Simulation summary

HfTaNb₂N₄ (P2/m, no. 10), under an applied pressure of 7.5 GPa | DFT (PBE) | volume: 10.8 A^3/atom
InGa2Sb3 (I-4m2) | DFT (PBEsol) | volume: 30.5 A^3/atom
ScGe2SbTe5 (P3m1) | DFT-LDA | electron effective mass m*: 0.29 m0
Sn2Si3C5 (Cm), -2.4% uniaxial strain along [010] | DFT (PBE) | longest C–neighbour distance in the first coordination sphere: 2.197 Å | mean transverse normal strain: 0.421 %
SnMoTe₄ (P2/m, no. 10) | r2SCAN+rVV10 | crystal density: 6.916 g cm⁻³ | mean NN distance: 2.764 Å | unit cell dimension a: 6.245 Å | b: 3.726 Å | cell parameter along the c axis: 7.506 Å | conventional unit cell angle β: 94.69 degrees
LuScSi₂O₇ (C2/c, no. 15), C2-ordered, unlike-pair fraction 33% | DFT (PBEsol) | volume: 12.0 A^3/atom
Cd₆Se₅Te (P3m1, no. 156) | DFT (PBE) | compression modulus: 42 GPa
MoWRu₄Co₂ (P-6m2, no. 187) | DFT (PBE) | density of states within about 0.2 eV of the Fermi energy: 1.133 states/eV per atom | near-EF spin polarization: -0.56 % | largest single-site spin moment (m_max): 1.349 Bohr magnetons
TiSiO4 (P63) | SevenNet-0 (machine-learned potential) (remark: without LO-TO splitting) | maximum zone-center phonon frequency (no LO-TO splitting): 1119 cm^-1
beta-Si3N4 (P63/m), at 3 GPa | DFT (PBEsol) | reciprocal of the direction-averaged inverse hole effective mass: 1.004 m0
SnSi₂O₆ (C222, no. 21) | PET-OMAD-S (machine-learned potential) | volume: 16.2 A^3/atom
BAl3Sb4 (P-4m2) | DFT-LDA | crystal density: 4.655 g cm⁻³ | mean NN distance: 2.534 Å | unit cell dimension a: 4.144 Å | cell parameter along the c axis: 12.02 Å | ⟨d⟩ from the B site to its 4 NNs: 2.399 Å